[r2SCAN] Dy5Ga3O12 (space group Ia-3d): shear modulus = 67 GPa, elastic modulus = 175 GPa